DFT results

Crystal	Symmetry	Case	Method	Remark	Result
TiS3	-	Ti_S⁰ (3-fold site) in a sheet, 32-atom cell	r2SCAN meta-GGA	doubtful	calculated largest energy gap near the Fermi level 0.437 eV
K2VBr6	-	film, in (111) orientation,, about 12 Å thick (on the ordered crystal's own axes), with Rb for the outermost K	r2SCAN meta-GGA	-	work function 5.8 eV
ScHfGe4	Amm2	(110) surface, 8.0 Å film	HSE06 hybrid DFT	-	work function 4.2 eV
AgInHfS4	Imma, No. 74	Vac_Hf⁰, 56-atom cell, from the pure elements	SevenNet-l3i5 (machine-learned potential)	-	energy of formation 7.2 eV
Hf5Fe4Zn	P4/mmm, No. 123	-	DFT (PBEsol)	-	isotropic shear modulus μ (Hill approximation) 74.99 GPa; E_VRH 196.2 GPa; second-order elastic constant C11 302.1 GPa; second-order elastic constant C12 111.5 GPa; second-order elastic constant C13 112.0 GPa; second-order elastic constant C33 260.3 GPa
Sr2MgPd3Ge4	P-4m2, No. 115	Mg_Ge⁰ (site 1 of 3), 30-atom cell	HISS	-	mean density of states in a window of roughly ±0.4 eV centred on EF 0.363 states/eV per atom
RhAg7	Fm-3m, No. 225	-	rev-vdW-DF2	doubtful: it includes the strain energy of another functional's geometry	E_form 0.1 eV/atom
Co5CuAl6(010) slab	Cmmm, No. 65	18.2 Å film	DFT-LDA	doubtful: it includes the strain energy of another functional's geometry	specific surface energy 2.4 J/m²